Simulation summary

formula; symmetry; functional; result
monoclinic La2Y3N4; C2/m; r²SCAN; "elastic stiffness C44 64.4 GPa; elastic stiffness C55 56.0 GPa; elastic stiffness C66 79.9 GPa; elastic stiffness C15 2.9 GPa; elastic stiffness C25 5.6 GPa; elastic stiffness C35 -2.4 GPa"
orthorhombic W3MnB4; Pmm2; r²SCAN; "elastic stiffness C44 225 GPa; elastic stiffness C55 207 GPa; elastic stiffness C66 257 GPa"